Calculated properties

According to LAK with a full core hole on r2SCAN geometries, the O atom (of those within 4 Å) whose 1s level changes most at an O vacancy (charge 0) in amorphous In-Ga-Zn oxide (In:Ga:Zn = 3:1:1) (remark: such values missed their lab check; a learned potential made the glass; some sites may ionize in a larger cell; some sites aren't minima in HSE06; some sites include a lasting rearrangement of the glass) has a 6-site average of the K-shell photoabsorption threshold Eth of O in 3-fold In coordination (0.25 Mb crossing, 1 eV smearing, calibrated to the experimental ZnO peak position) of 530.60 eV, a site-averaged oxygen K-edge X-ray absorption onset for the 4 atoms bound to 3 indium and 1 gallium (taken at 0.25 Mb after 1 eV broadening and calibration to the experimental peak of ZnO) of 531.70 eV, an arithmetic mean of the oxygen K-edge onsets of the 3 sites with bonds to 1 indium, 1 gallium and 2 zinc atoms (defined at 0.25 Mb, 1 eV spectral broadening, energy axis calibrated with the measured ZnO peak) of 532.01 eV, a mean O K-edge centroid energy for 31 sites (528–548 eV window, 1 eV broadening, calibrated against the experimental ZnO peak) of 538.39 eV, a centre of gravity of the oxygen K-edge X-ray absorption from 528 to 548 eV, with 1 eV broadening and the energy scale set by the measured ZnO peak, smallest of 31 site values of 537.83 eV and a spectral centre of mass of the O K-edge absorption (528 to 548 eV, 1 eV smearing, calibrated using the measured peak of ZnO, maximum among 31 sites) of 538.85 eV.
According to ωB97M-V/SMD//B3LYP-D4, the aqueous cleavage of the Ge-O bond of Ge(OH)3-OGe(OH)3 (a cluster model of GeO2) by HF (no further explicit waters, etchant at 1 mol/L, associative path) (remark: this method missed its lab check) has an electronic energy of the pre-reaction complex with respect to the separated reactants of -40.7 kJ/mol, a TS1 electronic energy relative to infinitely separated reactants (Ge-F bond forming, H transferring) of -2.6 kJ/mol, a relative electronic energy of the adduct intermediate (separated reactants set to zero) of -60.2 kJ/mol, an electronic energy of TS2 (Ge-O bond cleavage and H transfer) relative to the separated reactants of 27.4 kJ/mol and a product complex (PC) electronic energy relative to infinitely separated reactants of -53.7 kJ/mol.
According to r2SCAN with half a core hole, an O atom (neighbours Zn at 1.91 Å (which has 4 O), Ga at 1.91 Å (4 O), Zn at 1.96 Å (4 O), In at 2.26 Å (6 O); 2.78 Å from the defect) at an O vacancy (charge 0; the missing O was bonded to 2 In and 1 Zn; nearest metals In at 2.0 Å, Zn at 2.3 Å, In at 2.6 Å, Zn at 2.6 Å and In at 3.0 Å) in amorphous multicomponent oxide with In, Ga and Zn cations in a mole ratio of 2:1:3 (remark: such values missed their lab check; a learned potential made the glass; it may ionize in a larger cell) has an O K-edge onset energy relative to that of the same atom in the defect-free cell of -0.62 eV and an O K-edge XAS centroid shift vs. the same atom in the defect-free structure of -0.22 eV.
According to rev-vdW-DF2, the loss of one O atom from adsorbed CHCCCHO to the Ir(100) surface, leaving CHCCCH* and O* (remark: this method missed its lab check) has a transition-state energy relative to the adsorbed reactant of 1.05 eV.
At the HSE06 ΔSCF level, an O atom (bonded to 1 H at 0.96 Å, 1 Zn at 2.20 Å and 1 In at 2.21 Å; bonded to the added H; 4.7 Å into the amorphous InGaZnO4 from the interface) at a Ga vacancy with added 2 H (charge -1; 2.3 Å into the amorphous InGaZnO4 from the interface) in a stack of amorphous Al2O3 on amorphous InGaZnO4 (remark: atoms' shifts narrowly missed their lab check; one small model of the interface; includes a wider rearrangement of the stack; an unsure alignment; the passivant doesn't stay bonded at the defect) shows a XPS binding-energy shift of O 1s from the same atom's defect-free value of 1.79 eV.
According to HSE06 on r2SCAN+rVV10 geometries, t-ZrO2 (space group P42/nmc) with 6.25% Sc on cation sites, 1.56% compensating V_O and 3.12% uncompensated V_O, each per O site (fully relaxed, single Zr30Sc2O61 SQS) (remark: not checked against measurements) has an energy of the highest filled state with respect to the polar Pca2_1 phase's, with the anions as the alignment reference of 0.40 eV and a conduction band minimum relative to that of the polar Pca21 phase (aligned at the anions) of 0.37 eV.
At the r2SCAN with a full core hole level, the mean spectrum of 8 random O atoms in amorphous indium-gallium oxide (1:2 In:Ga) (quenched structure 7, no defects, broadening of 1 eV, energy axis shifted so the ZnO peak matches experiment) (remark: such values missed their lab check; a learned potential made the glass) shows an O K-edge onset energy (σ = 0.25 Mb) of 532.45 eV, an O K-edge XAS centroid (528–548 eV) of 538.74 eV, an E_peak (O K-edge XAS, peak 1 of 2) of 534.4 eV and a hν at the 2nd of 2 O K-edge absorption maxima of 538.0 eV.
According to PBEsol ΔSCF on r2SCAN+rVV10 geometries, a surface Zn atom (bonded to 4 O; 1.3 Å below the adsorbate-free surface's top heavy atom; one of 2 alike) beside intact adsorbed H2O on hydroxylated wurtzite ZnO(0001) (5.6 bridging OH/nm²) (at a coverage of 0.92/nm²) (remark: the slab has an unscreened polarization field; the slab's own field lowers the top's lines by roughly 0.2 eV against the substrate's; a bond of the surface opens) has a Zn 2p3/2 chemical shift referenced to the substrate's own Zn 2p3/2 line of 0.37 eV.
At the rev-vdW-DF2 on r2SCAN+rVV10 geometries level, one HF molecule in silicon-rich hydrogenated amorphous silicon nitride (SiN:H) with 13% H (modelled as Si52N56H16) (remark: not checked against measurements; the glass is a bond-switching model; for the intact gas, which may also react with the glass) shows a dissolution energy at the most favourable site (referenced to the free gas, negative for binding, 5-cell median) of -0.60 eV.
At the r²SCAN level, interstitial N in Ta2AlC (space group P63/mmc) (most stable site, N next to 3 Al and 2 Ta, N taken from NH3 with release of H2) (remark: not checked against measurements) shows a solution energy without ZPE correction of -0.61 eV and a solution energy E_sol including zero-point energy of -1.02 eV.
At the LAK with a full core hole on r2SCAN geometries level, an O atom (neighbours Ga at 1.83 Å (which has 5 O), In at 2.04 Å (5 O), In at 2.18 Å (6 O)) in amorphous multicomponent oxide with In, Ga and Zn cations in a mole ratio of 2:3:1 (quenched structure 5, no defects, broadening of 1 eV, energy axis shifted so the ZnO peak matches experiment) (remark: not checked against measurements; a learned potential made the glass) shows a X-ray absorption cross-section σ at O K-edge peak 1 of 4 of 0.76 Mb, a cross section at the 2nd of 4 maxima in the O K-edge NEXAFS of 0.95 Mb, an oxygen K-edge X-ray absorption cross section at peak 3 of 4 of 0.64 Mb and a photoabsorption cross-section σ at O K-edge peak 4 of 4 of 0.42 Mb.
At the RPBE ΔSCF on r2SCAN+rVV10 geometries level, a Cl atom (bonded to 2 Cu of the surface) of the adsorbed product of the step MoO2Cl2 → MoO2Cl* + Cl* on clean Cu(110) (at a coverage of 0.93/nm²) (remark: not checked against measurements; not fully relaxed in its magnetic state; the product may have lower forms) shows a ΔBE(Cl 2p3/2) vs. Cl bonded to Mo in MoO2Cl2(g) (adsorbate-free surface work function Φ added) of -4.04 eV.
At the ωB97M-V/C-PCM//B3LYP-D4 level, the aqueous cleavage of the Ge-Ge bond of Ge(GeH3)3-GeH3 (a cluster model of germanium) by water (helped by NH3) (3 further explicit waters, etchant at 1 mol/L, direct path with no adduct) (remark: this method missed its lab check) shows a G(reactant complex) − G(separated reactants) at 25 °C of 44.8 kJ/mol, a ΔG(TS1) relative to reactants at infinite separation, Ge-O forms, Ge-Ge breaks, 2 H transfers, 25 °C of 137.7 kJ/mol, a Gibbs energy with respect to the infinitely separated reactants of the intermediate with the bond cleaved and a new group attached to the centre at 25 °C of 137.4 kJ/mol, a relative Gibbs energy of TS2 (hydrogen transfer, 25 °C, separated reactants as zero) of 156.4 kJ/mol and a G(product complex) − G(separated reactants) at 25 °C of 70.8 kJ/mol.
According to r2SCAN+rVV10, one triplet O2 molecule in amorphous Ga2O3 (at one cell's lowest site, centred 2.08 Å from the nearest atom of the undisturbed glass, closest contact O to O 2.57 Å, at rest) (remark: a learned potential made the glass; the search can miss sites where the gas takes an electron or reacts) has a net charge of the molecule from Bader analysis of -0.08 e, an on-molecule spin as a fraction of the free-molecule spin (S/S_free) of 0.96, a separation of the bonded atoms in the molecule of 1.222 Å, a greatest distance moved by any atom of the glass of 0.50 Å and a distortion energy of the glass matrix of 0.39 eV.
According to optB88-vdW//rev-vdW-DF2, H adatom on Ru(10-15) precovered with 2.4 ethylbenzene molecules per nm² (1.69 nm² cell, PhEt: ethylbenzene) (remark: the same calculation in rev-vdW-DF2 missed its lab check on clean surfaces) has a formation energy E_f with respect to gaseous H2 of -0.58 eV.
According to LDA, a bilayer of MoSSe (S-Mo-Se from the bottom) on MoSSe (Se-Mo-S from the bottom) in AbA BcB stacking (at -2% biaxial strain, sites lettered from the bottom, anions in capitals) (remark: not checked against measurements) has a vertical distance between the nearest atomic planes of adjacent layers of 2.880 Å, a potential step (top vacuum minus bottom vacuum) of -93.2 mV, an interlayer shear mode of rigid layers of 22.9 cm⁻¹, an interlayer breathing mode of rigid layers of 33.7 cm⁻¹, a splitting between the two highest valence bands at K of 97 meV and an atom-averaged electrostatic potential of the upper layer minus that of the lower layer of -89.9 mV.
At the r2SCAN on HSE06 geometries level, a copper–gallium defect pair (Cu_i–Ga_Si) in quartz (silicon(IV) oxide) (space group P3_221) (charge +1, spin 1/2, about C1 symmetry, nucleus: Ga with 4 O at 1.74 to 1.91 Å, part of the defect, 2.8 Å from the atom with the most spin) (remark: the isotropic part lacks core polarization; in a test radical the isotropic part was over 25% off the all-electron value) shows a Fermi contact term for ⁶⁹Ga of -16.3 MHz and a Ga-69 dipolar hyperfine constant A_dip (A∥ = A_iso + 2A_dip) of 0.44 MHz.
At the r2SCAN+rVV10 on rescaled rev-vdW-DF2 geometries level, Pd in place of one Ti atom 1.3 Å below the Si-terminated C49-TiSi2(021) surface (axes a < c < b, Pd relaxes off the site) (remark: the same calculation in rev-vdW-DF2 missed its lab check on pure metals; the real surface would probably be partly covered by its own adatoms) shows a substitutional formation energy E_form (Pd supplied by solid palladium, Ti removed to solid titanium) of 1.61 eV and an E_seg (vs. equivalent site 4.5 Å deep, negative when this site is preferred) of -1.06 eV.
According to GGA-PBEsol, a random distribution of Cu on the Si sublattice of cubic nickel disilicide (space group Fm-3m) (defect-to-lattice-site ratio 5.8:100, corresponding to 9% of the silicon positions) has a typical spacing from one copper atom to the closest other copper atom of 3.80 Å, a typical nearest-neighbor distance from Cu to Ni of 2.42 Å, a typical nearest-neighbor distance from Cu to Si of 2.54 Å, a typical spacing from one nickel atom to the closest other nickel atom of 3.68 Å, a typical nearest-neighbor distance from Ni to Si of 2.28 Å and a typical spacing from one silicon atom to the closest other silicon atom of 2.66 Å.
According to HSE06-D3//r2SCAN+rVV10, C2H4 adsorbed on Si(100)-(2×1), with one F on each dimer atom (coverage 0.85 per nm², intact) (remark: not checked against measurements; at best metastable, as a reacted form is lower in r2SCAN+rVV10) has a binding energy to the surface (negative if bound) of -0.21 eV.
According to r2SCAN on r2SCAN+rVV10 geometries, a free-standing ZrO2 slab (parent phase: tetragonal P42/nmc, orientation: (112), cation layers: 10) (3.6 x 3.6 x 5.2 Å reference cell for hkl, uncovered surfaces) (remark: not checked against measurements; it may have no barrier to the lower form; only metastable) has a γ_surf (mean of both faces) of 1.66 J m⁻², an E_rel (reference: bulk monoclinic P21/c) of 461.9 meV per cation and a magnitude of the vacuum potential step across the slab of 0.00 eV.
According to rev-vdW-DF2, Ru(EtCp)2 adsorbed on θ-TaN(0001), with a full layer of NH in the places of the next N (1.12 intact molecules per nm²) (remark: not checked against measurements; an idealized termination) has a binding energy to the surface (negative if bound) of -0.89 eV.
At the PBEsol ΔSCF on r2SCAN geometries level, a magnesium dopant on a gallium site in gallium monophosphide (charge -1, atom: P with 3 Ga at 2.32 to 2.33 Å and 1 Mg at 2.46 Å, 2.5 Å from the defect) (remark: such values missed their lab check, which had only other elements; one k-point can split like atoms by about 0.3 eV) shows a P 2p core-level shift relative to the perfect crystal of -0.78 eV.
According to RPBE, a single Ru adatom on Ta(110) with Pb in a quarter of its top layer (remark: the same calculation in r2SCAN+rVV10 missed its lab check on metal adatoms; the added element's arrangement is assumed) has an adatom adsorption energy, E_ads = E(slab+atom) − E(slab) − E(atom) of -5.749 eV.